Crystal	Symmetry	Case	Functional	Remark	Result
Bi2O2Se	No. 139	[100]–[001] shear strain: +1.5%	PET-OMAD-S (machine-learned potential)	-	elastic strain energy 0.148 meV/atom; shearing stress 0.175 GPa
ordered Si0.5Ge0.5	No. 156	ε_[0001] = -2%, uniaxial	r2SCAN meta-GGA	-	elastic strain energy 4.742 meV/atom; uniaxial stress (+ tensile, − compressive) -3.558 GPa
NaBaZrBiO6	No. 129	under uniaxial strain of -1.5% in the [110] direction, other dimensions fixed	r2SCAN meta-GGA	-	elastic strain energy 3.364 meV/atom; uniaxial stress (+ tensile, − compressive) -4.818 GPa
ordered In0.5Al0.5P0.5As0.5	No. 156	-2.4% biaxial strain parallel to (0001), zero out-of-plane strain	PET-OMAD-S (machine-learned potential)	-	elastic strain energy 14.54 meV/atom; mean in-plane normal stress in the tension-positive convention -4.212 GPa
ordered Si1.5Ge1.5N4	No. 146	ε_[0001] = +4.5%, uniaxial	MACE-MPA-0 (machine-learned potential)	-	elastic strain energy 23.38 meV/atom; uniaxial stress (+ tensile, − compressive) 15.04 GPa
4H-SiC	-	under uniaxial strain of -2.4% in the [0001] direction, other dimensions fixed	DFT (PBE)	-	elastic strain energy 11.09 meV/atom; uniaxial stress (+ tensile, − compressive) -13.39 GPa
η-AuSn4	No. 68	-0.75% (010) biaxial strain	PET-MAD-S 1.6 (machine-learned potential)	-	elastic strain energy 0.798 meV/atom; mean in-plane normal stress in the tension-positive convention -0.664 GPa
ordered Si0.5Ge2.5N4	No. 6	+1.5% biaxial strain parallel to (001), zero out-of-plane strain	DFT (PBEsol)	-	elastic strain energy 7.366 meV/atom; mean in-plane normal stress in the tension-positive convention 6.595 GPa
TiTaC2	No. 166	ε_[1-100] = +1.6%, uniaxial	SevenNet-0 (machine-learned potential)	-	elastic strain energy 2.553 meV/atom; uniaxial stress (+ tensile, − compressive) 4.724 GPa
Pb2BiTaO6	No. 148	ε_[11-20] = -2%, uniaxial	MACE-MPA-0 (machine-learned potential)	-	elastic strain energy 1.446 meV/atom; uniaxial stress (+ tensile, − compressive) -1.390 GPa
cubic SrTiO3	No. 221	ε_[111] = +0.5%, uniaxial	SevenNet-l3i5 (machine-learned potential)	-	elastic strain energy 0.234 meV/atom; uniaxial stress (+ tensile, − compressive) 1.224 GPa
ordered Sn0.5Si0.5O2	No. 3	+0.8% (100) biaxial strain	DFT (PBEsol)	-	elastic strain energy 0.179 meV/atom; mean in-plane normal stress in the tension-positive convention 0.448 GPa
WS2	-	2D sheet, ε_biax = -1% in plane	CHGNet 0.3.0 (machine-learned potential)	-	elastic strain energy 1.769 meV/atom; average in-plane stress σ2D (+ tensile, − compressive) -0.900 N/m
WTeMoO9	No. 156	[0001]–[1-100] shear strain: +3%	CHGNet 0.3.0 (machine-learned potential)	-	elastic strain energy 6.985 meV/atom; shearing stress 5.176 GPa
MgSnO3	No. 155	ε_[11-20] = +1.2%, uniaxial	DFT (PBEsol)	-	elastic strain energy 0.978 meV/atom; uniaxial stress (+ tensile, − compressive) 2.514 GPa
zinc blende ZnO	-	-1.5% biaxial strain parallel to (111), zero out-of-plane strain	PET-OMat-S (machine-learned potential)	-	elastic strain energy 5.297 meV/atom; mean in-plane normal stress in the tension-positive convention -4.712 GPa
ZnMn2Se4	No. 227	-1% (001) biaxial strain	CHGNet 0.3.0 (machine-learned potential)	-	elastic strain energy 0.331 meV/atom; mean in-plane normal stress in the tension-positive convention -0.372 GPa
ScHS2	Cmc21	+1.5% biaxial strain in the (010) plane, other dimensions held	PBE+D3(BJ)	-	elastic strain energy 3.237 meV/atom; mean in-plane normal stress in the tension-positive convention 1.906 GPa
Cd2HgTe3	No. 156	[1-100]–[11-20] shear strain: +2.25%	Stillinger-Weber (force field)	-	elastic strain energy 1.020 meV/atom; shearing stress 0.421 GPa
Pb3ZrTi2O9	No. 25	+1% (001) biaxial strain	r2SCAN meta-GGA	-	elastic strain energy 1.428 meV/atom; mean in-plane normal stress in the tension-positive convention 1.763 GPa
CdHgSTe	P3m1	+0.8% biaxial strain in the (0001) plane	r2SCAN meta-GGA	-	elastic strain energy 0.772 meV/atom; mean in-plane normal stress in the tension-positive convention 0.589 GPa
GeSi2	No. 119	-1% (001) biaxial strain	SCAN	-	elastic strain energy 2.263 meV/atom; mean in-plane normal stress in the tension-positive convention -1.790 GPa
ordered BaS0.5Te0.5	No. 166	-1.5% (0001) biaxial strain	r2SCAN meta-GGA	-	elastic strain energy 3.448 meV/atom; mean in-plane normal stress in the tension-positive convention -0.918 GPa
zinc blende CdS	No. 216	ε_[001] = -3%, uniaxial	r2SCAN meta-GGA	-	elastic strain energy 1.876 meV/atom; uniaxial stress (+ tensile, − compressive) -0.693 GPa
PtNi4	R-3m	+2% biaxial strain in the (0001) plane	EAM (force field)	-	elastic strain energy 8.819 meV/atom; mean in-plane normal stress in the tension-positive convention 5.727 GPa
Sr2Mn2O5	Pbam	-1.5% biaxial strain in the (010) plane	MACE-MPA-0 (machine-learned potential)	not the ground state	elastic strain energy 2.840 meV/atom; mean in-plane normal stress in the tension-positive convention -2.327 GPa
Pb3CdSn2S6	No. 65	+1.5% (100) biaxial strain	r2SCAN meta-GGA	-	elastic strain energy 4.487 meV/atom; mean in-plane normal stress in the tension-positive convention 1.899 GPa
CrW2CN2	No. 38	ε_[100] = -1%, uniaxial	PET-OMat-S (machine-learned potential)	-	elastic strain energy 2.325 meV/atom; uniaxial stress (+ tensile, − compressive) -7.613 GPa
GeBiSbTe4	-	sheet, -2% biaxial strain in its plane	HSE06 hybrid DFT	doubtful: it includes the strain energy of another functional's geometry	elastic strain energy -0.439 meV/atom
ilmenite-type CdTiO3	-	-2% (0001) biaxial strain	DFT-LDA	-	elastic strain energy 10.49 meV/atom; mean in-plane normal stress in the tension-positive convention -7.401 GPa
anatase TiO2	No. 141	-2% (110) biaxial strain	DFT (PBEsol)	-	elastic strain energy 6.526 meV/atom; mean in-plane normal stress in the tension-positive convention -4.417 GPa
ZrSiO4	No. 186	+3% (0001) biaxial strain	SevenNet-0 (machine-learned potential)	-	elastic strain energy 15.89 meV/atom; mean in-plane normal stress in the tension-positive convention 3.675 GPa